Computed values

Within HSE06 ΔSCF on r²SCAN+rVV10 geometries, a surface Zn atom (bonded to 4 O; 1.3 Å below the adsorbate-free surface's top heavy atom; one of 2 alike) beside intact adsorbed BF3 on hydroxylated wurtzite ZnO(0001) surface with 5.6 OH per nm² in bridge sites (adsorbed at an areal density of 0.92/nm²) (remark: its lab check passed, but had no case like this; the slab has an unscreened polarization field; the slab's own field lowers the top's lines by roughly 0.2 eV against the substrate's; its calibration, in a metal, may not carry over; a bond of the surface opens) is found to have a Zn 2p3/2 core ionization energy (relative to the vacuum level of the surface with no adsorbate, calibrated using one experimental peak) of 1024.51 eV.